Simulation summary

Calculations on rhombohedral Bi2MnFeO6 (R3, #146) (-3% isotropic strain within the (0001) plane) with PBEsol yield a perpendicular strain ε_⊥ along the (0001) normal of 3.836 %. Calculations on trigonal Sn3PtSe8 (P-3m1, #164) (-1.6% isotropic strain within the (0001) plane) with r2SCAN+rVV10 yield a perpendicular strain ε_⊥ along the (0001) normal of 1.864 %. With r2SCAN, we obtain for GaAl5P3As3 (P3m1) (-2% biaxial strain in the (0001) plane) a perpendicular strain ε_⊥ along the (0001) normal of 0.999 %. Calculations on trigonal PbGeP2 (P3m1, #156) (-3.6% isotropic strain within the (0001) plane) with r2SCAN+D3(BJ) yield a perpendicular strain ε_⊥ along the (0001) normal of 1.050 %.